PBE predicts that L12 Pt3Fe (space group Pm-3m) (remark: not the ground state) has a D(E) averaged from about 0.2 eV below to about 0.2 eV above E$_{F}$ of 1.087 states/eV per atom, an average v$_{F}$ of 3.069 10⁵ m/s, an electron spin polarization in an energy window around E$_{F}$ of -38.87 %, a highest spin moment of any atom of 3.170 μB, an arithmetic mean of the Voigt and Reuss shear moduli of 87.88 GPa and a Young's modulus (Voigt–Reuss–Hill average) of 234.0 GPa. Experiment gives Pt3Fe (Pm-3m) an ordered moment of 3.3 μB (for Fe).
PBEsol gives rhombohedral In$_{2}$AlGaSe$_{6}$ (space group No. 146) a formation energy of -0.53 eV atom⁻¹.
r2SCAN+rVV10 gives monoclinic SnZnS$_{2}$ (space group No. 8) a conduction-band effective mass of 0.27 mₑ.
SevenNet-l3i5 (machine-learned potential) gives trigonal NiZnSn$_{2}$ (space group No. 164) ((0001) plane strained biaxially by -1%) a lowest zone-center optical phonon frequency (negative if imaginary) of 95.31 cm-1.
PBE gives rhombohedral Ti$_{2}$RuFeO$_{6}$ (space group No. 146) a density of 5.525 g cm⁻³, a mean NN distance of 1.955 Å, a cell length a of 5.040 Å, a lattice parameter c of 14.29 Å and a ⟨d⟩ from the Ti site to its 6 NNs of 2.026 Å.
LDA predicts that Ga2CCl2 (space group P-3m1) (remark: doubtful: it includes the strain energy of another functional's geometry) has a formation energy of -0.26 eV atom⁻¹.
PBEsol predicts that monoclinic H$_{4}$CuO$_{2}$Cl$_{2}$ (space group No. 12) (remark: not the ground state; doubtful: the gap is so narrow that the bands may be crossed or inverted) has a calculated band-gap energy of 0.04 eV.
RPBE+D3 predicts that hexagonal BeCe$_{2}$As$_{2}$Te (space group No. 187) (at 3 GPa) has a highest spin moment of any atom of 0.883 μB.
PBE gives orthorhombic ZrSi$_{2}$C$_{2}$Sn (space group No. 44) an atomic volume of 15.9 Å³ per atom.
HSE06@PBE predicts that rhombohedral SnCdTe$_{2}$ (space group No. 160) (remark: doubtful: the step to a band edge, which was taken from another method's bands, may not hold here) has a calculated band-gap energy of 0.35 eV.
PET-OMat-S+D3(BJ) (machine-learned potential) gives GeSi5N8 (space group R-3m) (-1.5% biaxial strain in the (0001) plane) an atomic volume of 8.3 Å³ per atom.
SCAN gives trigonal Li$_{2}$F (space group No. 164) ([11$\bar{2}$0] axis strained uniaxially by +0.8%) (remark: doubtful) a D(E) averaged from about 0.2 eV below to about 0.2 eV above E$_{F}$ of 0.123 states/eV per atom.
PBE+D3(BJ) gives hexagonal AgCdN (space group No. 194) a calculated band-gap energy of 0.00 eV.
PET-OMat-S (machine-learned potential) predicts that Ta2O5 (space group C2/m) (+2% biaxial strain in the (100) plane) has a strain energy E$_{s}$ of 6.284 meV atom⁻¹ and a mean in-plane stress σ$_{∥}$ (positive = tensile) of 2.609 GPa.
r2SCAN gives rhombohedral ScInO$_{3}$ (space group No. 167) a formation energy of -2.70 eV atom⁻¹.
HSE06@PBE predicts that YAlO3 (space group R-3c) (+1% uniaxial strain along [0001]) has a calculated band-gap energy of 7.05 eV.